Computed values

PBE+D4 predicts that Ga4Se3S3 (P1, #1) (remark: doubtful: it includes the strain energy of another functional's geometry) has an E_mix (ref. Ga2Se3 and Ga2S3, both Cc) of 8.176 meV atom⁻¹.